Computed values

NiPtF6 (R-3)
functional: PET-OMat-S (machine-learned potential)
shear modulus (Hill average): 27.23 GPa
Young's modulus (Hill average): 65.82 GPa
elastic constant C11: 63.49 GPa
elastic constant C12: 6.16 GPa
elastic constant C13: 34.22 GPa
elastic constant C33: 88.33 GPa

V$_{2}$Ir$_{3}$Cu$_{3}$ (P-4m2, tetragonal), pressurized to 10 GPa
functional: GGA-PBEsol
calculated band gap: 0.00 eV

Zn$_{4}$ZrGeSi$_{2}$N$_{8}$ (P1, triclinic)
functional: GGA-PBE
volume: 11.7 Å³/atom

MoCr$_{3}$O$_{8}$ (P2/m, monoclinic), -1.6% axial strain in the [001] direction
functional: GGA-PBEsol
longest distance from Mo to its first shell of neighbours: 1.997 Å
mean transverse strain: 0.594 %